K2BrI [P4/mmm] was studied in HSE06@PBE, where its computed E_g (direct) equals 4.235 eV. Within SevenNet-l3i5 (machine-learned potential), PbSrSb4O12 [P-31m] (remark: without LO-TO splitting) is found to have a maximum zone-center phonon frequency (no LO-TO splitting) of 645 cm⁻¹. Within PET-OMat-S (machine-learned potential), a 2D slab of Ti2N2FBr (in-plane ε_xx = ε_yy = +1%) (remark: without LO-TO splitting) is found to have a maximum zone-center phonon frequency (no LO-TO splitting) of 609 cm⁻¹. Within PBE+U, SrCa2Cr2O7 [Cmcm] is found to have a magnetic moment of 0.00 μ_B/atom. Within r²SCAN, ordered Ge0.125Si0.875 [Pmm2] (under an applied pressure of 2 GPa) is found to have a computed E_g (direct) of 0.839 eV. Within revPBE, LaCuZr2O6 [P4/mmm] (remark: doubtful: it includes the strain energy of another functional's geometry) is found to have a formation energy from the elements of -2.63 eV atom⁻¹. InAlBN3 [P3m1] was studied in AM05, where its reciprocal of the direction-averaged inverse hole effective mass equals 0.548 m_0. HfZrNb2O8 [Pm] (uniaxial [001] strain of +1.5%, laterally clamped) was studied in GGA-PBEsol (remark: doubtful), where its density of states within about 0.4 eV of the Fermi energy equals 0.426 states/eV per atom.